Calculated properties

HLE17 gives AuBr3 in P21/c (on the lattice of AuCl3) an effective mass of electrons of 0.80 m_0.

r²SCAN+SOC gives AlIrZr in P-62m, #189 an electronic density of states near the Fermi level (within about 0.2 eV) of 0.538 states/eV per atom.

B3LYP predicts that ZnHg2MgTe4 in Pmm2, #25 (-1% uniaxial strain along [001]) has a calculated E_g^dir of 1.414 eV.

MS0 predicts that Zr2Nb4FeAs2 in Amm2 (remark: doubtful: it includes the strain energy of another functional's geometry) has a heat of formation of -0.44 eV/atom.

PBEsol predicts that YFeIn in C2/m (at 4 GPa) has a length of lattice vector a of 12.72 angstrom, a lattice constant b of 3.765 angstrom, a c-axis lattice parameter of 5.018 angstrom, a crystal density of 7.370 g cm⁻³, an average nearest-neighbor distance of 2.488 angstrom and a shortest In–neighbor distance in the first coordination shell of 2.657 angstrom.

vdW-DF-cx gives Cu3Ti2 in I4/mmm, #139 (+1% biaxial strain in the (001) plane) (remark: doubtful: the smearing may have much effect on the result) an electronic density of states near the Fermi level (within about 0.2 eV) of 1.053 states/eV per atom and a largest local spin magnetic moment μ_spin of 0.000 Bohr magnetons.

r²SCAN-L gives Zn2HgMgTe4 in Ama2, #40 an orientationally averaged effective hole mass (harmonic average) of 0.241 m_0.

rVV10 predicts that C8H26Al2N4 in P-1, #2 (at 1.5 GPa) (remark: doubtful) has an orientationally averaged effective hole mass (harmonic average) of 2.931 m_0.

TPSS predicts that PbMg2O4 in C2/m, #12 has a median optical transition energy of 6.188 eV.

PET-MAD-S 1.6 (machine-learned potential) predicts that Ga2PtLa in Cmcm, #63 (remark: without LO-TO splitting) has a highest optical phonon frequency at Γ of 200 cm-1.

HSE06+D3 gives C14H10N4O4 in P-1, #2 a calculated band gap of 4.28 eV.

TM gives Cu2Ge in Pnma, #62 an electronic density of states near the Fermi level (within about 0.4 eV) of 0.309 states/eV per atom.